DFT results

gallium monoarsenide (F-43m), Te_As at the As core of the 90° Shockley partial dislocation, Burgers vector 1/6⟨112⟩, line along ⟨110⟩, glide plane (111), core structure: glide set, with the double-period reconstruction, one defect per 16.0 Å of line | r2SCAN | shortest bond length of Te at the dislocation core in the -1 charge state: 2.61 Å | q_Löwdin(Te) at the dislocation core, defect charge q = -1: 0.20 e | separation between the most favourable binding site and the centre of the dislocation core in charge state -1: 2.6 Å | excess Voronoi cell volume in the defect-free core at its preferred segregation site (charge state -1): 5.5 %